{"compound": "Hf₅Fe₄Zn", "space_group": "P4/mmm, tetragonal", "system": "(101) surface plane, 12.2 Å thick film", "method": "PET-OMat-S (machine-learned potential)", "surface energy [J/m2]": 2.3}
{"compound": "Hf₂VC₃", "space_group": "I4/mmm, tetragonal", "system": "(110) surface plane, 9.0 Å thick film", "method": "HSE06", "work function [eV]": 3.7}
{"compound": "PdCuAsO", "space_group": "P4/nmm, tetragonal", "system": "(100) surface plane, 3.9 Å thick film", "method": "r2SCAN", "remark": "doubtful", "density of states within about 0.2 eV of the Fermi level [states/eV per atom]": 0.277}
{"compound": "VIrGa", "space_group": "P-62m", "system": "(10-10) surface, 18.6 Å film", "method": "HSE06", "remark": "doubtful: the cells may be in different spin or electronic states, so their differences needn't come from the stated change", "density of states within about 0.2 eV of the Fermi level [states/eV per atom]": 0.423}
{"compound": "InGa₃AlP₅", "space_group": "Imm2, orthorhombic", "method": "r2SCAN", "calculated smallest direct gap [eV]": 1.702}
{"compound": "Ge₅SeS₅", "space_group": "P1, triclinic", "method": "r2SCAN", "remark": "doubtful: it includes the strain energy of another functional's geometry", "formation energy [eV/atom]": -0.2}
{"compound": "YRuZn₂", "space_group": "I4/mmm, tetragonal", "system": "(100) surface plane, 8.0 Å thick film", "method": "LDA", "density of states within about 0.2 eV of the Fermi level [states/eV per atom]": 0.685}
{"compound": "TbGa₆", "space_group": "P4/nbm, tetragonal", "system": "Al incorporated on the Ga sublattice (Al_Ga) (5-fold site), 1/24 substitution", "method": "PBEsol", "lattice constant a [Å]": 5.856, "lattice constant c [Å]": 7.550, "mean distance from the doped site to its 5 nearest neighbours [Å]": 2.562, "change in volume per atom [%]": 0.339}
{"compound": "Hf₂FeIr₂CuGa₂", "space_group": "P-4m2, tetragonal", "system": "Zr incorporated on the Hf sublattice (Zr_Hf), 25% Zr doping", "method": "r2SCAN", "remark": "doubtful: the cells may differ in a second way, such as a distortion that only some of them made, so their differences needn't come from the stated change", "net spin moment of the cell [μB]": 1.56, "largest spin moment on one atom [μB]": 1.376}
{"compound": "CaCoS₂O₈", "space_group": "C2/m, monoclinic", "system": "neutral O vacancy defect (Vac_O) (site 2 of 3), 36-atom host supercell", "method": "optB88-vdW", "net spin moment of the cell [μB]": 9, "largest spin moment on one atom [μB]": 2.616}
{"compound": "In₂GaP₃", "space_group": "Cm, monoclinic", "system": "neutral P vacancy defect (Vac_P) (site 1 of 6), 36-atom host supercell", "method": "r2SCAN", "mean outward shift of the defect site's first shell of neighbours [Å]": -0.046, "largest shift of a host atom [Å]": 0.791}
{"compound": "Si₆C₅Ge", "space_group": "C222, orthorhombic", "system": "neutral Ge-on-Si antisite defect (Ge_Si) (3-fold site), 72-atom supercell, elemental reference states", "method": "HSE06", "remark": "doubtful: it includes the strain energy of another functional's geometry", "formation energy [eV]": 0.9}